With DFT-LDA, we obtain for C$_{12}$H$_{10}$As$_2$Te$_2$ (space group P1) (remark: doubtful: it includes the strain energy of another functional's geometry) a heat of formation of 0.25 eV/atom.
With PET-MAD-S 1.6 (machine-learned potential), we obtain for intermetallic Sr$_2$InBi$_5$ (space group I4/mmm) (started as Fmmm) a heat of formation of -0.50 eV/atom.
With MACE-MPA-0 (machine-learned potential), we obtain for intermetallic Fe$_4$Cu$_3$Pt$_2$ (space group Imm2) a heat of formation of -0.04 eV/atom.
Calculations on LuPt$_3$Ge (lutetium platinum germanide) (space group P4mm) with optB88-vdW yield a heat of formation of -0.87 eV/atom.
Calculations on ordered Hg$_{0.5}$Cd$_{0.5}$Se$_{0.5}$Te$_{0.5}$ (space group P$\bar{4}$m2) with PET-OMat-S (machine-learned potential) yield a heat of formation of -0.35 eV/atom.
With SCAN+rVV10, we obtain for intermetallic PtCoNi$_4$ (space group Pmmm) (remark: doubtful: it includes the strain energy of another functional's geometry) a heat of formation of -0.07 eV/atom.
With r²SCAN+D3(BJ), we obtain for GeH4 (space group I-43m) a heat of formation of 0.11 eV/atom.
With hybrid DFT (HSE06), we obtain for Pb$_2$CdSnTe$_4$ (lead cadmium tin telluride) (space group R3m) (remark: doubtful: it includes the strain energy of another functional's geometry) a heat of formation of -0.39 eV/atom.
Calculations on In2TiN3 (space group Cmmm) with WC (remark: doubtful: it includes the strain energy of another functional's geometry) yield a heat of formation of -0.46 eV/atom.
Calculations on SrBaSb (strontium barium antimonide) (space group I4/mmm) with optB88-vdW (remark: doubtful: it includes the strain energy of another functional's geometry) yield a heat of formation of -0.93 eV/atom.
Calculations on intermetallic MoPd$_3$Rh$_5$ (space group Imm2) with r²SCAN+rVV10 (remark: doubtful: it includes the strain energy of another functional's geometry) yield a heat of formation of -0.07 eV/atom.
With DFT (r2SCAN), we obtain for SrCa4O5 (space group C2/m) (remark: doubtful: it includes the strain energy of another functional's geometry) a heat of formation of -3.13 eV/atom.
With hybrid DFT (HSE06), we obtain for ZrTeSe (space group P1) (P1 order with 67% unlike pairs) (remark: doubtful: it includes the strain energy of another functional's geometry) a heat of formation of -1.15 eV/atom.
With SevenNet-l3i5 (machine-learned potential), we obtain for intermetallic Ti$_3$Ru$_4$ (space group I4/mmm) a heat of formation of -0.33 eV/atom.
With hybrid DFT (HSE06), we obtain for intermetallic In$_4$Co (space group Ibam) (remark: doubtful: it includes the strain energy of another functional's geometry) a heat of formation of 0.10 eV/atom.
Calculations on Na$_4$K$_2$I$_5$Cl (space group C2/m) with SevenNet-l3i5 (machine-learned potential) yield a heat of formation of -1.49 eV/atom.